## bare RuAl(110), surface Ru atom (bonded to 6 Al and 4 Ru, and to Ga of the adsorbate; level with the adsorbate-free surface's top heavy atom; one of 2 alike) beside reacted GaEt3 (split into C2H5Ga (on Al and Ru) and 2 × C2H5 (on Ru)), coverage 1.00 per nm²
r2SCAN+rVV10 results
remark: other products may be lower
shortest Ru–Al bond length: 2.56 Å
longest Ru-Al bond distance: 2.62 Å
length of the shortest ruthenium–ruthenium bond: 2.84 Å
longest Ru–Ru bond: 3.21 Å
interatomic distance of the Ru-Ga bond (substrate to adsorbate): 2.46 Å